[r²SCAN] YAg2Ga (112) in Pmma: surface energy = 0.7 J/m2
[r²SCAN] CaAu3Ta6Nb5O30 in R3: magnetic moment = 0.0 μB/atom